Calculated properties

transition-state theory on rev-vdW-DF2//r²SCAN+rVV10 gives Mo(CO)6 adsorbed on a full inhibitor layer of benzenethiol (bound by PhSH + OH* → C6H5S* + H2O; 2.7 per nm²) on amorphous Al2O3 with 7.2 OH per nm² (1.11 nm² cell) (remark: not checked against measurements; one patch of a glass that a learned potential made; the slab has a lower form; with estimated vibrations) a Arrhenius activation energy of molecular desorption (250 °C) of 0.64 eV, a log10 of the rate constant of molecular desorption in s⁻¹ (150 °C) of 8.8, a log10 of the rate constant of molecular desorption in s⁻¹ (250 °C) of 10.3 and a log10 of the rate constant of molecular desorption in s⁻¹ (350 °C) of 11.3.

transition-state theory on HSE06-D3(BJ)//r²SCAN+rVV10 gives Mo(CO)6 adsorbed on a full inhibitor layer of HCOOH (bound by HCOOH + OH* → CHO2* + H2O; 4.1 per nm²) on a-SiO2 with a surface OH coverage of 4.1 per nm² (1.45 nm² cell) (remark: not checked against measurements; one patch of a glass that a learned potential made; the slab has a lower form; with estimated vibrations) a Arrhenius activation energy of molecular desorption (250 °C) of 0.48 eV, a log10 of the rate constant of molecular desorption in s⁻¹ (150 °C) of 10.6, a log10 of the rate constant of molecular desorption in s⁻¹ (250 °C) of 11.8 and a log10 of the rate constant of molecular desorption in s⁻¹ (350 °C) of 12.5.

transition-state theory on ωB97M-V//r²SCAN+rVV10 gives dicarbonyl(cyclopentadienyl)(ethyl)ruthenium adsorbed on β-Si3N4(0001) with 6.0 × 10¹⁴ cm⁻² OH and 6.0 × 10¹⁴ cm⁻² NH (1.50 nm² cell) (remark: not checked against measurements; the slab has a lower form) a Arrhenius activation energy of molecular desorption (250 °C) of 0.64 eV, a log10 of the rate constant of molecular desorption in s⁻¹ (150 °C) of 9.9, a log10 of the rate constant of molecular desorption in s⁻¹ (250 °C) of 11.4, a log10 of the rate constant of molecular desorption in s⁻¹ (350 °C) of 12.4 and a log10 of the rate constant of molecular desorption in s⁻¹ (450 °C) of 13.1.

transition-state theory on r²SCAN+rVV10 predicts that trimethylgallium adsorbed on a full inhibitor layer of (dimethylamino)trimethylsilane (bound by SiMe3(NMe2) → SiC5H14N* + ½ H2; 2.0 per nm²), less one molecule per cell, on clean molybdenum (110) surface (1.54 nm² cell) (remark: not checked against measurements; with estimated vibrations) has a Arrhenius activation energy of molecular desorption (250 °C) of 1.95 eV, a log10 of the prefactor of molecular desorption in s⁻¹ (250 °C) of 18.4, a log10 of the rate constant of molecular desorption in s⁻¹ (150 °C) of -4.9, a log10 of the rate constant of molecular desorption in s⁻¹ (250 °C) of -0.5 and a log10 of the rate constant of molecular desorption in s⁻¹ (350 °C) of 2.5.

transition-state theory on optB88-vdW//r²SCAN+rVV10 gives (2,4-dimethylpentadienyl)(ethylcyclopentadienyl)ruthenium adsorbed on a full inhibitor layer of aniline (bound by aniline → C6H6N* + ½ H2; 1.9 per nm²) on clean ruthenium (0001) surface (1.57 nm² cell) (remark: not checked against measurements; with estimated vibrations) a Arrhenius activation energy of molecular desorption (250 °C) of 1.03 eV, a log10 of the rate constant of molecular desorption in s⁻¹ (150 °C) of 6.6, a log10 of the rate constant of molecular desorption in s⁻¹ (250 °C) of 9.0 and a log10 of the rate constant of molecular desorption in s⁻¹ (350 °C) of 10.6.

transition-state theory on rev-vdW-DF2//r²SCAN+rVV10 predicts that MoOCl4 adsorbed on amorphous WO3 surface bearing 4.1 OH groups per square nanometer, a model of the native oxide on W metal (1.46 nm² cell) (remark: not checked against measurements; one patch of a glass that a learned potential made) has a Arrhenius activation energy of molecular desorption (250 °C) of 0.68 eV, a log10 of the rate constant of molecular desorption in s⁻¹ (150 °C) of 8.9, a log10 of the rate constant of molecular desorption in s⁻¹ (250 °C) of 10.5, a log10 of the rate constant of molecular desorption in s⁻¹ (350 °C) of 11.5 and a log10 of the rate constant of molecular desorption in s⁻¹ (450 °C) of 12.2.

transition-state theory on r²SCAN+rVV10 gives MoCl5 adsorbed on a full inhibitor layer of (dimethylamino)trimethylsilane (bound by SiMe3(NMe2) → SiC3H9* + C2H6N*; 0.8 per nm²) on bare amorphous HfO2 (1.19 nm² cell) (remark: not checked against measurements; one patch of a glass that a learned potential made; with estimated vibrations) a Arrhenius activation energy of molecular desorption (400 °C) of 2.97 eV, a log10 of the prefactor of molecular desorption in s⁻¹ (400 °C) of 16.8, a log10 of the rate constant of molecular desorption in s⁻¹ (250 °C) of -11.9, a log10 of the rate constant of molecular desorption in s⁻¹ (400 °C) of -5.4 and a log10 of the rate constant of molecular desorption in s⁻¹ (550 °C) of -1.4.

transition-state theory on rev-vdW-DF2//r²SCAN+rVV10 gives tetrakis(dimethylamido)hafnium adsorbed on a full inhibitor layer of diethyl sulfide (bound by Et2S → C2H5S* + C2H5*; 2.7 per nm²), less one molecule per cell, on clean tungsten (110) surface (1.48 nm² cell) (remark: not checked against measurements; with estimated vibrations) a Arrhenius activation energy of molecular desorption (250 °C) of 0.69 eV, a log10 of the rate constant of molecular desorption in s⁻¹ (150 °C) of 10.9 and a log10 of the rate constant of molecular desorption in s⁻¹ (250 °C) of 12.5.